Computed values

RPBE run on C at the Σ13 (431)[-111] symmetric tilt grain boundary in fcc Cu, 1.02 solute atoms per nm² (remark: the same calculation in r2SCAN missed its lab check) finished: strongest-binding-site segregation energy, relative to the most stable site in bulk Cu (negative if bound) = -0.60 eV